* orthorhombic Ti<sub>3</sub>Po<sub>2</sub>O<sub>10</sub> (Pbcn, orthorhombic): HSE06 total magnetic moment per atom 0.00 Bohr magnetons per atom